At the ωB97M-V//ωB97X-D3(BJ) level, HfHF<sub>2</sub>⁻(g) → HfF<sub>2</sub>(g) + H⁻(g) (remark: not checked against measurements; the spin-orbit correction may lower a closed shell slightly too much) shows a D(0 K) of 2.99 eV. According to ωB97M-V//ωB97X-D3(BJ), the gas-phase dissociation Al(hfac)⁺ → Al + hfac⁺ (rearranged) (hfac: hexafluoroacetylacetonato) (remark: not checked against measurements) has a D(0 K) of 7.41 eV. At the ωB97M-V//ωB97X-D3(BJ) level, the gas-phase dissociation SiF2(NEt2)⁻ → SiF(NEt2) + F⁻ (remark: not checked against measurements) shows a D(0 K) of 2.90 eV. According to ωB97M-V//ωB97X-D3(BJ), the splitting of a free, rearranged RhI<sub>4</sub>⁺ ion into neutral RhI<sub>3</sub> and a singly charged iodine cation (remark: not checked against measurements; includes a large, rough spin-orbit shift; unsure, as CCSD(T) disagrees; a ground state's spin is unsure) has a D(0 K) of 3.17 eV. At the ωB97M-V//ωB97X-D3(BJ) level, the AlH⁻ + PH<sub>3</sub> dissociation channel of gas-phase AlH(PH<sub>3</sub>)⁻ (remark: not checked against measurements) shows a D(0 K) of 0.28 eV. According to ωB97M-V//ωB97X-D3(BJ), the gas-phase dissociation of the loosely bound Pt(CO)<sub>3</sub>(NH<sub>3</sub>)⁻ complex into Pt(CO)<sub>3</sub>⁻ and NH<sub>3</sub> (remark: not checked against measurements) has a D(0 K) of 0.24 eV. According to ωB97M-V//ωB97X-D3(BJ), the gas-phase dissociation MgCl(NH2)⁻ → MgCl⁻ + NH2 (remark: not checked against measurements) has a D(0 K) of 2.47 eV. At the ωB97M-V//ωB97X-D3(BJ) level, the gas-phase dissociation TaO(OMe)⁻ → TaO⁻ + OCH3 (remark: not checked against measurements) shows a D(0 K) of 4.83 eV. At the ωB97M-V//ωB97X-D3(BJ) level, the reaction Rh(OH)<sub>3</sub>⁺(g) → Rh(OH)<sub>2</sub>⁺(g) + OH(g) (remark: not checked against measurements; a ground state's spin is unsure) shows a D(0 K) of 2.49 eV. According to ωB97M-V//ωB97X-D3(BJ), the gas-phase dissociation WCl2(OH)⁻ → WCl2 + OH⁻ (remark: not checked against measurements; a ground state's spin is unsure) has a D(0 K) of 4.41 eV. According to ωB97M-V//ωB97X-D3(BJ), the gas-phase dissociation MoCpCl⁻ → MoCl + Cp⁻ (remark: not checked against measurements) has a D(0 K) of 2.97 eV. According to ωB97M-V//ωB97X-D3(BJ), the gas-phase dissociation AlCl2(NMe2)⁺ → AlCl(NMe2)⁺ + Cl (remark: not checked against measurements) has a D(0 K) of 3.77 eV. According to ωB97M-V//ωB97X-D3(BJ), the gas-phase dissociation TaF4(OSiMe3)⁺ (rearranged) → TaF3(OSiMe3)⁺ + F (remark: not checked against measurements) has a D(0 K) of 2.81 eV. At the ωB97M-V//ωB97X-D3(BJ) level, the gas-phase dissociation SnMe3Ph⁻ → SnMe3 + Ph⁻ (remark: not checked against measurements; the ion is at best metastable) shows a D(0 K) of 1.70 eV. According to ωB97M-V//ωB97X-D3(BJ), the gas-phase dissociation CoO(OH)2⁺ (rearranged) → Co(OH)2 + O⁺ (remark: not checked against measurements; unsure, as CCSD(T) disagrees; spin-contaminated) has a D(0 K) of 6.29 eV. According to ωB97M-V//ωB97X-D3(BJ), the gas-phase dissociation MoCl2(OH)⁻ → MoCl(OH)⁻ + Cl (remark: not checked against measurements) has a D(0 K) of 4.57 eV. At the ωB97M-V//ωB97X-D3(BJ) level, the reaction WOI⁺(g) → WO⁺(g) + I(g) (remark: not checked against measurements) shows a D(0 K) of 2.76 eV. At the ωB97M-V//ωB97X-D3(BJ) level, the gas-phase dissociation Ru(O2CH)3⁺ → Ru(O2CH)2 + O2CH⁺ (rearranged) (remark: not checked against measurements) shows a D(0 K) of 1.64 eV. At the ωB97M-V//ωB97X-D3(BJ) level, the reaction SeOCl⁺(g) → SeCl⁺(g) + O(g) (remark: not checked against measurements) shows a D(0 K) of 3.61 eV. At the ωB97M-V//ωB97X-D3(BJ) level, the gas-phase dissociation GeH2(thf)⁺ → GeH(thf) + H⁺ (thf: tetrahydrofuran) (remark: not checked against measurements) shows a D(0 K) of 9.39 eV. According to ωB97M-V//ωB97X-D3(BJ), the gas-phase dissociation Te(NMe2)(OH)⁺ → Te(OH) + NMe2⁺ (remark: not checked against measurements; a ground state's spin is unsure; the ion is taken intact, though it has a lower isomer) has a D(0 K) of 3.21 eV. According to ωB97M-V//ωB97X-D3(BJ), TaFCl<sub>3</sub>⁻(g) → TaFCl<sub>2</sub>(g) + Cl⁻(g) (remark: not checked against measurements; spin-contaminated; a ground state's spin is unsure) has a D(0 K) of 2.60 eV. According to ωB97M-V//ωB97X-D3(BJ), the gas-phase dissociation BMe2(O2CH)⁺ → BMe(O2CH) + CH3⁺ (remark: not checked against measurements) has a D(0 K) of 3.37 eV. According to ωB97M-V//ωB97X-D3(BJ), the dissociation of Sr(OH)⁺ into Sr⁺ and OH in the gas phase (remark: not checked against measurements) has a D(0 K) of 4.70 eV. According to ωB97M-V//ωB97X-D3(BJ), the gas-phase dissociation SbBr2(NH2)⁺ → SbBr(NH2) + Br⁺ (remark: not checked against measurements) has a D(0 K) of 5.28 eV. At the ωB97M-V//ωB97X-D3(BJ) level, the gas-phase unimolecular decomposition of the AsF<sub>4</sub> cation to AsF<sub>3</sub> + F⁺ (remark: not checked against measurements; unsure, as CCSD(T) disagrees) shows a D(0 K) of 9.34 eV. According to ωB97M-V//ωB97X-D3(BJ), the gas-phase dissociation InH2(SiMe3)⁺ (in loosely held pieces) → InH(SiMe3)⁺ + H (remark: not checked against measurements) has a D(0 K) of 1.96 eV. According to ωB97M-V//ωB97X-D3(BJ), the gas-phase unimolecular decomposition of the SrF<sub>2</sub> cation to SrF + F⁺ (remark: not checked against measurements) has a D(0 K) of 12.99 eV. According to ωB97M-V//ωB97X-D3(BJ), the gas-phase dissociation Ga(SMe)3⁺ → Ga(SMe)2⁺ + SMe (remark: not checked against measurements) has a D(0 K) of 1.41 eV. According to ωB97M-V//ωB97X-D3(BJ), the breakup of the free Rh(SiH<sub>3</sub>)(CO)<sub>2</sub>⁻ ion into separated Rh(CO)<sub>2</sub> and SiH<sub>3</sub>⁻ fragments (remark: not checked against measurements) has a D(0 K) of 2.97 eV. According to ωB97M-V//ωB97X-D3(BJ), the gas-phase dissociation Si(OMe)3(O2CH)⁻ → Si(OMe)2(O2CH)⁻ (rearranged) + OCH3 (remark: not checked against measurements; the ion is at best metastable) has a D(0 K) of 2.80 eV. At the ωB97M-V//ωB97X-D3(BJ) level, the gas-phase dissociation GaMe3(OH2)⁻ (in loosely held pieces) → GaMe2(OH2) + CH3⁻ (remark: not checked against measurements; the ion is at best metastable; a dipole-bound anion wouldn't show in this basis) shows a D(0 K) of 3.06 eV.